First-principles data

| formula | symmetry | case | method | result |
|---|---|---|---|---|
| trigonal Ca2In2S5 | P-3m1, No. 164 | -0.8% (0001) biaxial strain | DFT (LDA) | E_strained − E_unstrained 0.933 meV atom⁻¹; direction-averaged in-plane stress σip (positive for tension) -0.792 GPa |
| SrTiSi2O7 | Cmcm | -0.75% uniaxial strain along [001] | DFT (PBEsol) | E_strained − E_unstrained 0.539 meV atom⁻¹; σ (uniaxial, tension positive) -1.855 GPa |